| crystal | system | theory | remark | change in adsorption energy from the clean surface (positive if weaker) [eV] |
|---|---|---|---|---|
| MoH2(EtCp)2 adsorbed on Mo(110) precovered with 9.1 O per nm² | 1.75 nm² cell | RPBE//rev-vdW-DF2 | the same calculation in rev-vdW-DF2 missed its lab check on clean surfaces; an adsorbate's ring lies on the surface, and has nearly left its metal; it may split as it lands | 1.62 |